Computed values

monoclinic zirconium dioxide [P21/c, no. 14], substitutional Pd impurity at the Zr site (Pd(Zr)), charge +1, spin 1/2, about C1 symmetry, nucleus: Zr with 7 O at 2.04 to 2.30 Å, 4.78 Å from the atom with the most spin | DD-PBE0 on HSE06 geometries (remark: not checked against measurements; a lower, rearranged state exists) | quadrupolar coupling constant of ⁹¹Zr -28.1 MHz
HfZrO4 [Pc], F on O's site next to Y on Hf's site, polar orthorhombic phase, Hf and Zr in alternate (001) planes, charge +1, spin 1/2, on the O site with 2 Hf and 1 Zr at a mean 2.11 Å, about C1 symmetry, nucleus: Zr with 7 O at 2.05 to 2.24 Å, 2.17 Å from the atom with the most spin | DD-PBE0 on HSE06 geometries (remark: a lower, rearranged state exists) | quadrupolar coupling constant of ⁹¹Zr 31.1 MHz | Voronoi spin population of the atom -0.020 electrons